DFT results

compound	space group	case	method	remark	result
N on O's site in amorphous In-Ga oxide (In:Ga = 1:2)	-	at an O site originally bonded to Ga at 1.88 Å, Ga at 1.91 Å, Ga at 1.95 Å	HSE06 (relaxed in HSE06)	a learned potential made the glass; not checked against measurements, and a related check on crystals missed; one site in one model	effective electron correlation energy (U) -0.02 eV
PtSi	Pnma	interstitial B	PBEsol	the crystal distorts easily, so it may depend on the cell; a host atom left its site as it relaxed; another form has nearly the same energy	defect relaxation volume (192-site supercell) 11.0 Å3; nearest defect atom–Si distance 2.01 Å; QTAIM charge of the B defect atom -0.98 e
Al6Fe	Cmcm, No. 63	r2SCAN structure, axes b < a < c	HSE06	-	ballistic conductance per unit area across the (111) plane 0.358 ×10¹⁵ S/m²
t-HfO2	-	In_Hf defect, with the pure elements as reservoirs	r2SCAN with HSE06 band edges	not checked against measurements	formation energy with the Fermi level at midgap 5.88 eV; equilibrium charge state for a mid-gap Fermi level -1 e